DFT results

With optB88-vdW, we obtain for HNSr in Cmcm, No. 63 (remark: doubtful: it includes the strain energy of another functional's geometry) a formation energy from the elements of -0.8 eV/atom.
Calculations on InGaAl2NP3 in Cm with MACE-MPA-0 (machine-learned potential) yield a formation energy from the elements of -0.3 eV/atom.
With MS-PBEl, we obtain for As$_2$PdZr in P4/nmm, No. 129 (remark: doubtful: it includes the strain energy of another functional's geometry) a formation energy from the elements of -0.8 eV/atom.
Calculations on Nb$_2$S$_2$Te in Cm, No. 8 with r2SCAN (remark: doubtful: it includes the strain energy of another functional's geometry) yield a formation energy from the elements of -1.0 eV/atom.
With HSE06, we obtain for BeGeLi$_2$Se$_4$ in I$\bar{4}$, No. 82 a formation energy from the elements of -0.9 eV/atom.
Calculations on a two-dimensional crystal of Pt$_2$Se$_4$Te$_2$Zr in Cm, No. 8 (1 ML) with r2SCAN+rVV10+SOC (remark: doubtful: it includes the strain energy of another functional's geometry) yield a formation energy from the elements of -0.6 eV/atom.
Calculations on CaClCs$_2$I$_3$ in Immm, No. 71 with PET-MAD-S 1.6 (machine-learned potential) yield a formation energy from the elements of -2.1 eV/atom.
With r2SCAN+D3(BJ)-ATM, we obtain for BaF$_6$Os in R$\bar{3}$, No. 148 (remark: doubtful: it includes the strain energy of another functional's geometry) a formation energy from the elements of -2.8 eV/atom.
With r2SCAN+D4, we obtain for O$_5$SiSr$_3$ in P4/ncc, No. 130 a formation energy from the elements of -3.3 eV/atom.
Calculations on Ir$_5$Ta$_4$ in I4/mmm, No. 139 with LDA (remark: doubtful: it includes the strain energy of another functional's geometry) yield a formation energy from the elements of -0.6 eV/atom.
With HSE06, we obtain for CoCu$_2$Ni$_4$ in C2/m, No. 12 (remark: doubtful: the cell isn't fully relaxed) a formation energy from the elements of -0.1 eV/atom.
Calculations on Mg$_4$PbSe$_5$ in Imm2, No. 44 with LAK (remark: doubtful: it includes the strain energy of another functional's geometry) yield a formation energy from the elements of -1.2 eV/atom.
With PBEsol, we obtain for Co$_7$IrNi$_2$ in C2/m, No. 12 a formation energy from the elements of 0.0 eV/atom.
With MACE-MPA-0 (machine-learned potential), we obtain for Ge$_4$HfMn$_3$Zr in Fmm2, No. 42 a formation energy from the elements of -0.4 eV/atom.
With r2SCAN+D3(BJ)-ATM, we obtain for CaF$_{12}$SrTi$_2$ in R$\bar{3}$m, No. 166 a formation energy from the elements of -3.9 eV/atom.
With r2SCAN+D3(BJ), we obtain for a two-dimensional crystal of PtSSe in R$\bar{3}$m, No. 166 (1 ML) a formation energy from the elements of -0.4 eV/atom.